- monoclinic HZO (space group Pc, No. 7), copper substitutional on hafnium, total magnetic moment 3 μB for q = +2 and 4 μB for q = +1, metastable configuration at q = +2: DD-r2SCAN (remark: the same atoms are lower as another defect; may be a broken-symmetry spin state; one charge is never the lowest (negative U); the spin is unsure; the host also self-traps holes; such values missed their lab check) optical ionization energy (vertical) for hole detrapping from charge +2 2.09 eV
- hexagonal silicon carbide (space group P6_3mc, No. 186), As_Si at a single Shockley stacking fault (1SSF) of type (3,1) on (0001), 4H structure, stacking in Zhdanov notation toward the Si-polar face, net charge +1, ΔE = E(site) − E(bulk h site on the polar fault's lower-energy side): HSE06 on r2SCAN geometries (VASP) (remark: not checked against measurements; uncertain by about 0.005 eV from the potential step across the fault) relative energy of the site in a cubic-stacked layer 0.9 Å from the fault centre towards the anion-terminated face 0.025 eV, relative energy of the site with local hexagonal stacking 1.6 Å from the fault midplane on the cation-face side 0.076 eV, relative energy of the site in a cubic-stacked layer 3.5 Å from the fault centre towards the anion-terminated face -0.003 eV
- low-density amorphous InGaZnO4 (4.75 g/cm³), O atom (bonded to 2 In and 1 Ga; 3.16 Å from the defect) at an O vacancy (charge 0; the missing O was bonded to 1 In, 1 Ga and 1 Zn; nearest metals Ga at 1.5 Å, In at 1.9 Å, Zn at 2.2 Å, Ga at 3.3 Å and Ga at 3.4 Å): HSE06 on r2SCAN geometries (remark: such values missed their lab check; a learned potential made the glass; the sign means little, as η is near 1) ¹⁷O quadrupole coupling constant (C_Q) 3.03 MHz
- tetragonal tungsten disilicide (space group I4/mmm, No. 139), vacancy-mediated migration of lanthanum, at a Si lattice site with a paired Si vacancy, rich limits bounded by the pure elements or by spontaneously forming vacancies, no competing compounds included: PBEsol on r2SCAN geometries (remark: the same calculation in r2SCAN missed its lab check; may not be converged with the cell's size; an upper bound; diffusion in real samples may be far faster) Q with thermal equilibrium vacancies (W-rich limit) 1.18 eV, Q with thermal equilibrium vacancies (Si-rich limit) 1.84 eV
- clean (101) facet of anatase-phase TiO2, ordered monolayer of the amine C6H7N (R-NH2 → RNH2*, R = phenyl), coverage 5.17 molecules nm⁻², 2 per surface cell: rev-vdW-DF2 (remark: this kind of calculation missed its lab check; such tilts were far too large) average chain tilt angle with respect to the surface normal 26 deg
- loss of one H atom from adsorbed AlH(CH3)2 to the surface, forming Al(CH3)2* and H*, on Al-terminated Al3Ta(110): optB88-vdW//rev-vdW-DF2 (remark: this method puts whole depositions too far uphill) reaction energy with each species adsorbed separately 0.65 eV
- hydroxylated monoclinic HfO2(001) surface bearing 7.6 bridging OH/nm², after 5.7 OH/nm² were substituted by F, reaction OH(surface) + HF(g) → F(surface) + H2O(g), simulation cell with a 1.05 nm² cross-section parallel to the surface: HSE06//r2SCAN+rVV10 (remark: not checked against measurements) average ΔE of reaction over the coverage range from zero to the present coverage -0.41 eV, mean energy of reaction for raising the coverage from 3.8 per nm² to this value -0.30 eV
- third transition state in the aqueous oxidation of the Ga-P bond of Ga(OH)2(H2O)-PH2 (a cluster model of GaP) by Cl2, 3 further explicit waters, etchant at 1 mol/L, multistep oxidation; at this point: Ga-Cl forms and P-Cl breaks: ωB97M-V/SMD//B3LYP-D4 (remark: the vibrations don't confirm a saddle) Wiberg bond order (WBO) of the gallium–phosphorus bond to the leaving group 0.62, intrinsic atomic orbital (IAO) charge on the Ga center 1.17 e, IAO partial charge of the leaving phosphorus atom 0.51 e, forming-bond Ga–Cl Wiberg index 0.19
- reaction Co(EtCp)2(g) + 2 SiH4(g) → CoSi2(s) + 2 cyclo[C(CHCH3)CHCHCHCH](g) + 5 H2(g): optB88-vdW//rev-vdW-DF2 (remark: this method missed its lab check, putting depositions too far uphill) electronic reaction energy ΔEr 0.47 eV, ΔrG at 200 °C, pi = 1 bar for every gas -2.31 eV, ΔrG at 300 °C, pi = 1 bar for every gas -2.81 eV, ΔrG at 400 °C, pi = 1 bar for every gas -3.31 eV
- gaseous HfCl(OMe)3, name: chlorotrimethoxohafnium: ωB97M-V//ωB97X-D3(BJ) E(cation, optimized) − E(cation, neutral geometry) -0.55 eV
- Cl-terminated Si(001)-(2×1) with rebonded SB steps, reaction SiH2(g) + Cl* → SiH2Cl* (insertion in a surface bond) at a surface Si atom that is rebonded to a step, cell cross-section 4.73 nm² parallel to the surface: r2SCAN+rVV10 (remark: not checked against measurements; a higher saddle may lie on the way; other bonds change too; the product isn't quite the equation's) barrier for the reverse reaction 0.65 eV
- wurtzite AlN (space group P63mc), Ti on Al's site next to interstitial H, charge 0, Cs symmetry, local vibrational mode: the 2nd highest of 3: RPBE at r2SCAN's lattice harmonic frequency ω 1425 cm-1
- bond scission of adsorbed PF2 that gives PF* and F* on iridium (111): RPBE//rev-vdW-DF2 (remark: not checked against measurements) reaction energy with each species adsorbed separately 0.62 eV
- c-boron arsenide, zinc substitutional on boron: r2SCAN meta-GGA net atomic charge of Zn from Bader analysis, defect charge state 0 0.41 e, net atomic charge of Zn from Bader analysis, defect charge state -1 0.40 e
- Si–H bond cleavage by H2O in the Si(GeH3)2(OH)–H cluster model of SiGe in aqueous solution, associative mechanism, in pure water, 3 extra water molecules treated explicitly: ωB97M-V/SMD//B3LYP-D4 (remark: this method missed its lab check; in ωB97M-V/SMD it lies below a neighboring minimum, so is no barrier from that side) ΔG(separated reactants → TS1) for Si-O formation with 2 H transfers at 25 °C 83.4 kJ mol⁻¹
- cleavage of SiCl3N(CH3)2* into N(CH3)2* and SiCl3* on MnP-type RhSi(011) terminated by Si (axis convention b < a < c): harmonic transition-state theory on RPBE//rev-vdW-DF2 (remark: further bonds break past the saddle) log₁₀(k_−1/s⁻¹), reverse step, per site with θ = 1 for each reacting adsorbate, T = 300 °C -2.1, log10 of the reactive sticking coefficient at 300 °C -16.2
- GaN(0001) surface with 75% of the surface Ga sites terminated by OH and 25% by H2O, band of the torsion of OH2 bonded to Ga (mixed with the bend of OH bonded to Ga; the highest in wavenumber of 3 such; one mode per cell), cell covering 1.0 square nanometres: DFT (PBEsol) (remark: not checked against measurements; the slab has an unscreened polarization field; rough, from few k-points) IIR per cell (in-plane, x + y) 140 km/mol
- the gas-phase ion-pair formation e⁻ + GeBr2I → GeBrI⁺ + Br⁻ + e⁻: PBE0-D3(BJ)//ωB97X-D3(BJ) (remark: not checked against measurements) thermodynamic energy threshold E_thr at 0 K 7.60 eV
- Ti(N(CH3)2)(NH2)Cp adsorbed on N/Ti-terminated TiN(100): r2SCAN+rVV10//rev-vdW-DF2 (remark: the same calculation in rev-vdW-DF2 missed its lab check) formation energy relative to Ti(s), CH4(g), NH3(g) and H2(g) 3.94 eV
- hydroxylated m-ZrO2(-111) with 4.5 bridging OH/nm², reaction O-H* + Hf(NEtMe)4 → O-Hf(NEtMe)3* + HNEtMe (Hf(NEtMe)4 = tetrakis(ethylmethylamido)hafnium), cell footprint 1.33 nm²: r2SCAN+rVV10 dTS(H–N) of the bond formed in the reaction 1.59 angstrom, dTS(Hf–O) of the bond formed in the reaction 2.17 angstrom, dTS(O–H) of the bond cleaved in the reaction 1.03 angstrom, lower bound on the imaginary frequency along the reaction coordinate at the transition state 80 cm-1
- gas-phase cleavage of the parent ion InFI⁺ into the fragment ion InI⁺ and atomic F: ωB97M-V//ωB97X-D3(BJ) (remark: not checked against measurements) ΔE of dissociation at 0 K 3.62 eV
- one Pd atom on free-standing graphene with a divacancy whose 4 rim atoms each carry one H, at the transition state for passing through: r2SCAN+rVV10 magnitude of z relative to the sheet midplane 0.75 angstrom, net atomic charge of Pd from Bader analysis 0.36 e, shortest Pd-H distance 1.81 angstrom, shortest Pd-C distance 2.03 angstrom, energy required to deform the sheet 1.86 eV
- clean Ru(0001), (cyclopentadienyl)tris(dimethylamido)hafnium adsorbed on a full inhibitor layer of benzenethiol (bound by PhSH → C6H5* + S* + ½ H2; 1.9 per nm²), cell footprint 1.57 nm²: transition-state theory on r2SCAN+rVV10 (remark: not checked against measurements; with estimated vibrations) Arrhenius activation energy for molecular desorption (250 °C) 0.84 eV, log10 of the pre-exponential for desorption of the adsorbed molecule without reaction, in s⁻¹, at 250 °C 19.1, log10(k_des/s⁻¹) for molecular desorption at 150 °C 9.1, log10(k_des/s⁻¹) for molecular desorption at 250 °C 11.0, log10(k_des/s⁻¹) for molecular desorption at 350 °C 12.3
- an O vacancy near the interface of SiO2 on the polar faces of GaN, 5.9 Å into the amorphous SiO2 from interface 2, the N face, (000-1), of GaN against SiO2, at a site bonded to 2 Si, Fermi level at the VBM of GaN, against O2 molecules: HISS (remark: one site in one model; not checked against measurements) E^f (q = 0) 6.08 eV